First-principles data

In experiments on Y2O3 (Ia-3), the band gap is 5.5 eV. HSE06@PBE predicts that Y2O3 (space group P-42_1c, No. 114) has a computed band gap of 5.0 eV.